Calculated properties

CsHO(100) surface (space group Pnma), film 8.8 angstroms in thickness by DFT-r2SCAN -> electron affinity 0.42 eV
Ba₂ScSbO₆ (space group Fm-3m), Sn replacing Sb, sublattice concentration 1/4 by HLE16 (remark: doubtful) -> cell spin magnetic moment 0.293 Bohr magnetons, largest local spin magnetic moment μ_spin 0.034 Bohr magnetons
Sc₄BiSe₂ (space group P2₁/m), neutral Bi vacancy, 28-atom simulation cell by r2SCAN+SOC -> D(E) averaged from about 0.4 eV below to about 0.4 eV above EF 0.715 states/eV per atom
Ti₇Al (space group Fm-3m) by DFT-HSE06 -> D(E) averaged from about 0.4 eV below to about 0.4 eV above EF 0.987 states/eV per atom
GaAlSb₂ (space group R3m), neutral Sb vacancy (next to 4 Al), 32 atoms per supercell, pure elements as reference by DFT (LDA) -> E_form 3.44 eV
InGa₂TeSe₂ (space group P3m1), Bi replacing Te (site 2 of 2), sublattice concentration 1/8 by HSE06+D3(BJ) (remark: doubtful: it includes the strain energy of another functional's geometry) -> energy of substitution 1.69 eV
Sr₅O₄ (space group I4/m), W replacing Sr (5-fold site), sublattice concentration 1/20 by DFT-PBEsol (remark: doubtful) -> energy of substitution 5.79 eV
AuInTe2 (space group P21), Se substituting for Te (4-fold site), 1 in 16 by DFT-PBEsol -> energy of substitution -0.15 eV